Calculated properties

When chlorine at the oxygen position complexed with chlorine at the oxygen position (Cl_O–Cl_O) in sapphire (aluminum(III) oxide) (charge +1, spin 1/2, about C1 symmetry, nucleus: O with 4 Al at 1.84 to 1.97 Å, 2.63 Å from the atom with the most spin) is calculated with DD-PBE0 on HSE06 geometries (remark: this charge is never the stable one), the isotropic ¹⁷O hyperfine coupling a is -123 MHz, the axial ¹⁷O hyperfine coupling b (A∥ = a + 2b) is -11.8 MHz, the quadrupole coupling eQVzz/h of ¹⁷O is 2.09 MHz and the net spin on the atom (in its Voronoi cell) is 0.096 electrons.
We ran DD-PBE0 on HSE06 geometries on tantalum at the zirconium position (Ta_Zr) in monoclinic zirconium(IV) oxide (space group No. 14) (charge 0, spin 1/2, about C1 symmetry, nucleus: O with 1 Ta at 2.15 Å and 3 Zr at 2.18 to 2.29 Å, 2.15 Å from the atom with the most spin) and found that its isotropic ¹⁷O hyperfine coupling a is 1.56 MHz, its axial ¹⁷O hyperfine coupling b (A∥ = a + 2b) is -4.05 MHz, its quadrupole coupling eQVzz/h of ¹⁷O is -1.18 MHz and its net spin on the atom (in its Voronoi cell) is 0.042 electrons.